DFT results

compound, case, method, remark, "average back-bond ICOHP to Al before surface modification (bonds that stay intact, surface Al that receives 1 added F) [eV]", "back-bond strength as mean ICOHP after modification, intact Al–Al bonds of surface Al bonded to 1 added F [eV]"
Al(110) + 8.9 F/nm² (adsorbed on the bare surface), lateral cell area of 0.90 nm², r2SCAN+rVV10, "a rebuilt layer, which a real surface needn't reach; from a provisional projection", -2.17, -2.26